Computed values

Task: estimate the SCAN result for Al6As2PSb3 (P31m, trigonal).
Answer: hole mass (harmonic mean over directions) 0.261 m_e

Task: estimate the PBEsol+D3(BJ) result for a 2D sheet of Sn3SSe5.
Answer: hole mass (harmonic mean over directions) 0.385 m_e

Task: estimate the r2SCAN result for Al3GaAs2Sb2 (Pm, monoclinic).
Answer: hole mass (harmonic mean over directions) 0.204 m_e and energy of mixing from Ga2AsSb and Al2AsSb in the R3m structure 2.569 meV/atom

Task: estimate the WC result for InAlS3 (R32, rhombohedral).
Answer: hole mass (harmonic mean over directions) 0.655 m_e

Task: estimate the r2SCAN+rVV10 result for Hf2TiSiO8 (Imm2, orthorhombic).
Answer: hole mass (harmonic mean over directions) 1.761 m_e

Q: What does LDA give for a 2D sheet of ZnPS3 (C2/m, monoclinic) (2-layer-thick film)?
A: The hole mass (harmonic mean over directions) is 0.458 m_e.

Q: What does r2SCAN give for BiSbSTe2 (Pm, monoclinic)?
A: The hole mass (harmonic mean over directions) is 0.109 m_e.

Q: What does PBE+D4 give for Na2Sr6BiSbO12 (R-3, rhombohedral) (remark: doubtful)?
A: The hole mass (harmonic mean over directions) is 2.453 m_e.